First-principles data

According to r2SCAN+rVV10, a surface Ti atom (bonded to 5 N, and to O of the adsorbate; 0.1 Å above the adsorbate-free surface's top heavy atom; one of 2 alike) beside intact adsorbed O2 on bare (100) face of TiN (adsorption density 0.86 nm⁻²) has a shortest Ti–N bond length of 2.14 Å, a maximum Ti–N bond length of 2.22 Å and a titanium–oxygen bond distance to the adsorbate of 1.91 Å.